Calculated properties

Calculations on SrCaAlTaO6 [F-43m] with DFT-LDA (remark: doubtful: the cell and its end members may not have kept one structure) yield an energy of mixing from Sr2AlTaO6 and Ca2AlTaO6 in the Fm-3m structure of 3.358 meV/atom.